DFT results

Within rev-vdW-DF2, the reaction Mo(CH2CHCH2)Cp(CO)2* → Mo(cyclo[CCHCHCHCH])(CH2CHCH2)(CO)2* + H* on Mo(321) precovered with 6.6 CO per nm² (1.67 nm² surface supercell) (remark: this method missed its lab check on clean surfaces' barriers; an adsorbate's ring lies on the surface, and has nearly left its metal; the barrier may be far too high, as the path may not begin at the reactant's lowest pose; the barrier may be too low, as DFT didn't follow the whole path) is found to have a forward activation barrier from the adsorbed reactant of 1.58 eV.